DFT results

InAl3P2Sb2 (Cm), +2% biaxial strain in the (001) plane, other dimensions held
functional: SevenNet-0 (machine-learned potential)
remark: without LO-TO splitting
top zone-centre optical mode: 364 1/cm

Sc4SnN2S (P-6m2)
functional: PET-MAD-S 1.6 (machine-learned potential)
compression modulus: 119 GPa

Ba3Ca2Bi2O2 (P-4m2, #115)
functional: MACE-MPA-0 (machine-learned potential)
remark: without LO-TO splitting
top zone-centre optical mode: 333 1/cm

Zr2P2O (C2/m), -3% biaxial strain in the (100) plane, other dimensions held
functional: r2SCAN meta-GGA
average nearest-neighbor distance ⟨dNN⟩: 2.244 angstrom
shortest O–neighbor distance in the first coordination shell: 2.031 angstrom
maximum distance from O to its first-shell neighbors: 2.125 angstrom

SnGeSi (P-3m1, #164), +5.4% [11-20]/[1-100] shear strain
functional: r²SCAN+SOC
near-Fermi-level density of states (DOS, window half-width ≈ 0.2 eV): 0.043 states/eV per atom
energy relative to the unstrained structure: 10.51 meV per atom
stress in shear: 2.390 GPa

BaIr2Cu (Cm, #8)
functional: HISS
theoretical bandgap: 0.00 eV

BiSbSSe2 (P3m1)
functional: PET-OMAD-S+D3(BJ) (machine-learned potential)
volume per atom: 25.2 A^3/atom

Pb3S2Se (Cmc2_1, #36), in the Hg3S2Se lattice
functional: DFT (PBEsol)
lowest zone-center optical phonon frequency (negative if imaginary): 21.79 1/cm

La2CuSi (Pmmm, #47)
functional: r2SCAN meta-GGA
near-Fermi-level density of states (DOS, window half-width ≈ 0.2 eV): 0.668 states/eV per atom
polarization-averaged intraband plasma energy: 3.649 eV
product of resistivity and electron mean free path, averaged over directions: 19.61 10⁻¹⁶ Ω m²

Sc3SnO (Pm-3m, #221)
functional: MACE-MPA-0 (machine-learned potential)
compression modulus: 101 GPa

TaRu2Pt (C2/m, #12)
functional: MACE-MPA-0 (machine-learned potential)
maximum zone-centre phonon frequency ω_max of the modelled cell: 227.4 1/cm

Pd2InF8 (C2/m, #12)
functional: r²SCAN+rVV10
lowest zone-center optical phonon frequency (negative if imaginary): 68.81 1/cm